First-principles data

- As1 B1 Li2 O4 (Cc): DFT-r2SCAN calculated band-gap energy 4.78 eV